Simulation summary

formula & space group & system & method & remark & algebraically smallest eigenvalue of Pij, the elastic dipole tensor, in the +4 charge state with EF at the valence-band edge (positive if the crystal expands) [eV] & intermediate principal value of the force dipole tensor (elastic dipole, positive for dilation of the crystal) in the +4 charge state, EF at the valence band top [eV] & largest elastic dipole eigenvalue at charge +4, Fermi energy at the valence-band maximum (positive if the lattice expands) [eV] \\
\hline
β-Ga2O3 & C2/m & interstitial Ti, in the lowest form on its migration path & r²SCAN & a rival form or path lies close; not checked against measurements & 1.5 & 18.3 & 28.9 \\